First-principles data

P on Si's site next to Ti on Si's site in 4H-SiC (P63mc) (4H polytype, charge 0, spin 1/2, on the quasi-cubic site of Si and the quasi-cubic site of Si, about C1 symmetry, nucleus: P with 4 C at 1.75 to 1.83 Å, part of the defect, 3.16 Å from the atom with the most spin) was studied in PBEsol on HSE06 geometries, where its spin density integrated over the atom's Voronoi cell equals 0.027 electrons.
Within DD-PBE0 on HSE06 geometries, the silicon–scandium complex (SiAl–ScAl) in wurtzite aluminium nitride (P63mc) (charge 0, spin 1/2, about C1 symmetry, nucleus: Al with 4 N at 1.86 to 1.91 Å, 5.29 Å from the atom with the most spin) is found to have a ²⁷Al quadrupolar coupling constant of 2.30 MHz and a spin density integrated over the atom's Voronoi cell of 0.011 electrons.
The yttrium–silicon complex (YZr–SiZr) in m-zirconium(IV) oxide (charge 0, spin 1/2, about C1 symmetry, nucleus: Si with 4 O at 1.63 to 1.69 Å, part of the defect, 3.23 Å from the atom with the most spin) was studied in HSE06 (remark: a lower, rearranged state exists; the isotropic part lacks core polarization), where its A_iso(²⁹Si) equals 0.77 MHz and its anisotropic HF interaction constant b for ²⁹Si (defined by A∥ = a + 2b) equals -0.28 MHz.
Within rev-vdW-DF2, an interstitial nitrogen impurity just beneath the (10-10) face of ruthenium (nitrogen overlayer of 4.3 atoms/nm² (3 per cell), most loosely bound atom at its most stable interstitial site within a depth of 2.15 Å, others left adsorbed) is found to have a lowest of the three N normal-mode frequencies in a rigid host of 332 cm⁻¹, a N local vibrational mode (LVM) frequency, middle of three, host frozen of 500 cm⁻¹ and a vibrational wavenumber of N in the frozen host (highest of its three modes) of 729 cm⁻¹.
Hf on In's site next to interstitial F in bixbyite In2O3 (Ia-3) (in its lowest form at each charge) was studied in DD-r2SCAN (remark: not checked against measurements), where its relaxation volume in charge state 0 equals 4.6 Å^3, its (dE_f/dε_∥)_min over orientations, (001) biaxial strain, tension positive, q = 0 equals -58 meV/%, its max. slope of formation energy vs. (001) biaxial tensile strain across orientational variants of the defect, charge 0 equals -49 meV/%, its strain derivative of the defect formation energy for uniaxial stress along [110] (tensile strain positive), charge state 0, minimum over defect orientations equals -44 meV/% and its rate of change of the formation energy with uniaxial-stress tensile strain along [110], q = 0, highest value over orientations equals 3 meV/%.
the gas-phase abstraction Ti(N(CH3)2)2Cl2 + H → Ti(N(CH3)2)2Cl + HCl was studied in r2SCAN-D4//ωB97X-D3(BJ) (remark: the same calculation in ωB97M-V missed its lab check on activation energies; the saddle lies below the separated products; a lower saddle may exist), where its enthalpy of activation at 298 K (doublet pathway, from separated reactants) equals 24.3 kJ/mol.
Within ωB97M-V/C-PCM//B3LYP-D4, the aqueous cleavage of the Si-N bond of Si(NH2)2(OH)-NHSiH3 (a cluster model of silicon nitride) by OH⁻ (2 further explicit waters, etchant at 1 mol/L, associative path) (remark: this method missed its lab check; the change with temperature is unreliable; ωB97M-V's Si-N barriers are far below those from measured etch rates) is found to have a lg(k/s⁻¹) per bond from Eyring theory at 80 °C and c(etchant) = 1 mol/L of 3.8.
The gallium–boron complex (Ga_i–B_Ga) in wurtzite gallium mononitride (P63mc) (q = +1, point group Cs) was studied in HSE06 at r2SCAN's lattice, where its boron–nitrogen bond distance in the defect center equals 1.268 Å.
Within ωB97X-D3(BJ), the transition state of the gas-phase protolysis SiH2(CH3)(N(CH3)2) + H2 → SiH3N(CH3)2 + CH4 (singlet PES) is found to have a length of the Si-C bond being cleaved of 2.16 Å, a Mayer bond order of the scissile silicon–carbon bond of 0.59, a breaking H-H bond distance of 1.10 Å, a MBO(H–H) for the bond being broken of 0.35, a r(Si–H) for the bond being formed of 1.72 Å and a Mayer bond order of the developing silicon–hydrogen bond of 0.43.
Within optB88-vdW//rev-vdW-DF2, the surface reaction Ru(CH3C(CH)C(CH2)CH3)(ads) → Ru(ads) + CH3C(CH)C(CH2)CH3(ads) on RuAl(110), Al/Ru-terminated (remark: the same calculation in rev-vdW-DF2 missed its lab check) is found to have an Ea from the adsorbed reactant of 0.87 eV.
the reaction Ti(N(CH3)2)3(Cp)* → Ti(CH3NCH2)(N(CH3)2)2(Cp)* + H* on Si-terminated C54-TiSi2(111) precovered with 8.8 Cl per nm² (1.82 nm² cell) was studied in harmonic transition-state theory on optB88-vdW//rev-vdW-DF2 (remark: the same calculation in rev-vdW-DF2 missed its lab check on clean surfaces' barriers; the surface itself rearranges; the layer rearranges into a lower form than its reference; an adsorbed state may be short-lived; counts from the reactant's rearranged layer; may include a further rebuilding of the surface; only an estimate, as no saddle converged; may be too fast, as any rise to the separated fragments isn't counted), where its 200 °C forward rate constant, log10(k/s⁻¹) equals 8.6, its 300 °C forward rate constant, log10(k/s⁻¹) equals 9.2 and its 400 °C forward rate constant, log10(k/s⁻¹) equals 9.5.
An O atom (bonded to C; one of 2 alike) of intact adsorbed CoCp(CO)2 on surface of dried amorphous SiO2, with exposed Si atoms under strain and 1.4 free OH per square nanometre (surface coverage 0.69 nm⁻²) was studied in HSE06 ΔSCF on r2SCAN+rVV10 geometries (remark: its lab check passed, but had no case like this; one small patch, and a learned potential made the glass; the surface is metastable, as it has a lower form; at best metastable, as a reacted form is lower), where its O 1s BE (vs. E_vac of the adsorbate-free surface, one-point calibration to experiment) equals 540.24 eV and its O 1s relative binding energy (substrate line set to zero) equals 2.08 eV.
Sb on Si's site next to Te on Si's site in diamond cubic Si (Fd-3m) (net spin 0 μB at charge +3 and 1 μB at charge +2) was studied in HISS (remark: the pair isn't bound at some charges; such values missed their lab check), where its vertical transition energy for radiative electron capture, initial charge state +3 equals 0.96 eV and its vertical valence-band-to-defect transition energy, initial charge +3 equals 0.45 eV.
Within r2SCAN+rVV10, layered hexagonal (held flat) AlN with Ca on 8.33% of the cation sites and Ti on 8.33% of the cation sites (clamped to the wurtzite phase's (0001) plane at +2% biaxial strain, one quasi-random Al40Ca4Ti4N48 cell) is found to have a mean net Bader charge of Al of 2.52 e, a mean net Bader charge of Ca of 1.36 e, a mean net Bader charge of Ti of 2.06 e and a mean net Bader charge of N of -2.38 e.
Within r2SCAN+rVV10//rev-vdW-DF2, the reaction CH2N(CH2)CH2* → CH2N(CH)CH2* + H* on Pt(111) (remark: the same calculation in rev-vdW-DF2 missed its lab check) is found to have an Ea from the adsorbed reactant of 1.55 eV.
Within ωB97M(2) with measured sublimation enthalpies, the reaction Rh(Me-amd)(CO)2(g) + 2 H2O(g) → Rh(s) + CH3NC(CH3)NCH2(g) + 2 CO2(g) + 5/2 H2(g) (Me-amd: N,N'-dimethylacetamidinate) (remark: the same calculation in ωB97M-V missed its lab check) is found to have a reaction enthalpy at 298 K of 0.92 eV.